compound	symmetry	system	theory	result
orthorhombic Al4YAg	Immm, #71	in the unit cell of MgYAl4	PBEsol	average nearest-neighbour interatomic distance 2.765 Å; mean distance between the silver site and the 14 closest atoms 3.086 Å
ZrGa2-type Al2Ti	-	(100) plane strained biaxially by -3%, remaining dimensions unchanged	r²SCAN	average nearest-neighbour interatomic distance 2.673 Å; shortest bond length from Al to its first coordination sphere 2.667 Å; longest Al bond length in the first coordination shell 2.808 Å
LiFeF6	R-3	+1.8% shear strain between [0001] and [11-20]	HSE06	average nearest-neighbour interatomic distance 1.777 Å; shortest bond length from F to its first coordination sphere 1.739 Å; longest F bond length in the first coordination shell 1.740 Å
hexagonal SrBaAs2	P-6m2, #187	in the unit cell of BaCaAs2	r²SCAN	average nearest-neighbour interatomic distance 2.894 Å; mean distance between the strontium site and the 6 closest atoms 3.046 Å